Si–Si bond rupture in aqueous medium with OH⁻ as the etching species (silicon represented by the cluster Si(SiH₃)(OH)F–SiH₃), associative attack at 1 molar etchant, with 3 more water molecules included explicitly; ωB97M-V/SMD//B3LYP-D4 (remark: this method missed its lab check); gas-phase electronic contribution to the activation free energy at 25 °C: 37.2 kJ mol⁻¹; continuum solvation contribution to the Gibbs energy of activation at 25 °C: 5.4 kJ mol⁻¹; contribution of the zero-point energy change to the free energy of activation at 25 °C: -8.2 kJ mol⁻¹; thermal enthalpy component of the free energy barrier at 25 °C: -6.4 kJ mol⁻¹; entropic barrier −TΔS‡ at 25 °C: 14.8 kJ mol⁻¹
K_i in amorphous Si₃N₄, q = +1 e, Fermi level in mid-gap, arithmetic mean over the global-minimum sites of the cells; HSE06 on r²SCAN geometries (remark: not checked against measurements; a learned potential made the glass; the guest binds to a flaw of the glass in some cells; the glass settled further in some cells); dissolution energy with respect to a free K atom: -1.39 eV
polar orthorhombic (Pca21) ZrO2 with Y on 6.25% of the cation sites and compensating vacancies on 1.56% of the O sites, (001) film at 0% biaxial strain, one quasi-random Zr30Y2O63 cell, uniform polarization reversal with oxygen crossing the cation planes, through Pbcm; r²SCAN+rVV10 (remark: this method missed its lab check; real films switch at far lower fields); forward-switching intrinsic Ec, from the steepest gradient of the energy–polarization path: 15.4 MV/cm; intrinsic Ec from the steepest slope of the path (backward): 14.4 MV/cm
H2O/2OH defect from one additional water molecule in a-InGaZnO₄ (3 K/ps quench), at a site beside a void where it rests at charge 0 as two hydroxyls, with O bonded to Ga at 1.90 Å, In at 2.29 Å, and O bonded to Ga at 1.99 Å, Ga at 2.05 Å, Zn at 2.21 Å, Fermi level at the conduction band minimum, against water vapour; r²SCAN (remark: a learned potential made the glass; not checked against measurements, and a related check on crystals missed; without dispersion; one site in one model); energy of formation for charge state 0: -1.31 eV